First-principles data

Q: What does r²SCAN give for tetragonal Ba1 Ga3 Pt1 (space group I4mm)?
A: The formation enthalpy is -0.71 eV per atom.

Q: What does r²SCAN give for tetragonal As2 Co2 K1 (space group I4/mmm)?
A: The formation enthalpy is -0.39 eV per atom.

Q: What does GGA-PBEsol give for orthorhombic Mo1 Ta2 W3 (space group Cmm2)?
A: The formation enthalpy is -0.04 eV per atom.

Q: What does TM give for monoclinic Ac4 As1 Br2 H4 P1 (space group C2/m)?
A: The formation enthalpy is -1.37 eV per atom.

Task: estimate the BEEF-vdW result for hexagonal Ag1 Ni2 Sn1 (space group P63/mmc).
Answer: formation enthalpy 0.01 eV per atom

Task: estimate the vdW-DF2 result for rhombohedral Ge3 La2 S6 (space group R3m) (remark: doubtful: it includes the strain energy of another functional's geometry).
Answer: formation enthalpy -1.13 eV per atom

Task: estimate the HSE result for InTiAl2Sb4 (space group I-4).
Answer: formation enthalpy -0.18 eV per atom

Q: What does r²SCAN give for tetragonal Ba1 O8 Sr1 W2 (space group I-4m2)?
A: The formation enthalpy is -2.83 eV per atom.

Task: estimate the HSE result for monoclinic Cs1 Li1 S2 Zn1 (space group C2/c).
Answer: formation enthalpy -1.20 eV per atom

Q: What does r²SCAN give for orthorhombic C1 N3 Ti1 W3 (space group Amm2)?
A: The formation enthalpy is -0.67 eV per atom.

Task: estimate the HSE result for tetragonal Cu2 Mo1 (space group I4/mmm) (remark: doubtful: it includes the strain energy of another functional's geometry).
Answer: formation enthalpy 0.27 eV per atom

Task: estimate the r²SCAN result for orthorhombic Al1 Ga2 In1 P4 (space group Pmm2).
Answer: formation enthalpy -0.53 eV per atom

Q: What does PET-OMAD-S (machine-learned potential) give for orthorhombic Cu3 Ru3 W2 (space group Amm2)?
A: The formation enthalpy is 0.12 eV per atom.

Q: What does N12 give for tetragonal Al1 H5 K2 (space group P4/mmm)?
A: The formation enthalpy is -0.09 eV per atom.

Experiment gives TiSi2 (Fddd) a formation enthalpy of -42.9 kcal/mol, or -0.62 eV/atom (298 K).
Q: What does rVV10 give for hexagonal C40 titanium disilicide?
A: The formation enthalpy is -0.41 eV per atom.

Task: estimate the HSE result for rhombohedral Pb2 Pd1 Pt2 (space group R-3m).
Answer: formation enthalpy -0.28 eV per atom

Task: estimate the LAK result for orthorhombic Al3 As2 N1 (space group Cmc21) (remark: doubtful: it includes the strain energy of another functional's geometry).
Answer: formation enthalpy -0.74 eV per atom

Q: What does HSE give for orthorhombic B2 Ga1 In1 Sb4 (space group Amm2)?
A: The formation enthalpy is 0.28 eV per atom.

Task: estimate the PET-OMat-S (machine-learned potential) result for orthorhombic Al1 Mg1 Ru1 (space group Pmmm).
Answer: formation enthalpy -0.26 eV per atom

In the lab, Al2S3 (P61) shows a formation enthalpy of -172.9 kcal/mol, or -1.5 eV/atom (298 K, combustion microbomb calorimetry).
Q: What does r²SCAN give for tetragonal aluminium sulphide (Al2S3) (space group I41md)?
A: The formation enthalpy is -1.25 eV per atom.

Task: estimate the LDA result for hexagonal Mo1 Re1 Si1 (space group P-62m).
Answer: formation enthalpy -0.26 eV per atom

Task: estimate the r²SCAN result for cubic Hf1 Ni1 Pt1 Zn1 (space group F-43m).
Answer: formation enthalpy -0.68 eV per atom

Task: estimate the SevenNet-l3i5 (machine-learned potential) result for triclinic Br2 I4 In1 Rb2 Sc1 (space group P-1).
Answer: formation enthalpy -1.43 eV per atom

Q: What does GGA-PBEsol give for monoclinic Ca2 F8 Si1 (space group C2/m)?
A: The formation enthalpy is -3.62 eV per atom.

Task: estimate the LDA result for hexagonal Ag3 Au1 (space group P63/mmc) (remark: doubtful: it includes the strain energy of another functional's geometry).
Answer: formation enthalpy 0.00 eV per atom

As measured, CaO2 (CaC2 type, I4/mmm) has a formation enthalpy of -157.5 kcal/mol (298 K).
Q: What does LDA give for cubic calcium dioxide (CaO2) (space group Pa-3)?
A: The formation enthalpy is -2.28 eV per atom.

Q: What does r²SCAN give for tetragonal At3 Ba4 Cl1 H4 (space group I4mm)?
A: The formation enthalpy is -1.53 eV per atom.

Q: What does rVV10 give for triclinic Hf3 S3 Se2 Te1 (space group P1)?
A: The formation enthalpy is -1.39 eV per atom.

Q: What does GGA-PBEsol give for BeSiSb2 (space group I-42d)?
A: The formation enthalpy is 0.09 eV per atom.

Q: What does SevenNet-l3i5 (machine-learned potential) give for orthorhombic Bi1 Ta5 (space group Cmmm) (remark: doubtful: it relaxed to a cell whose proportions differ from the given one's by over 8%)?
A: The formation enthalpy is 0.22 eV per atom.

Q: What does r2SCAN+SOC give for tetragonal Ir2 Nb1 V5 (space group P-4m2)?
A: The formation enthalpy is -0.52 eV per atom.

Q: What does PET-OMat-S (machine-learned potential) give for orthorhombic Cr1 Ti5 (space group Cmmm)?
A: The formation enthalpy is 0.03 eV per atom.